First-principles data

HSE run on Ge (germanium), Ga-S pair (Ga_Ge–S_Ge), at the measured lattice, charge 0, spin 1/2, about C3v symmetry, nucleus: Ge with 4 Ge at 2.45 to 2.46 Å, 9.78 Å from the atom with the most spin, mean of 3 alike (remark: the cell is far too small for this state; sensitive to the k-mesh; rough, as it's sensitive to the k-mesh; the isotropic part lacks core polarization) finished: isotropic component of the germanium-73 hyperfine tensor = -6.58 MHz, ⁷³Ge axial hyperfine parameter b (defined by A∥ = a + 2b) = -0.10 MHz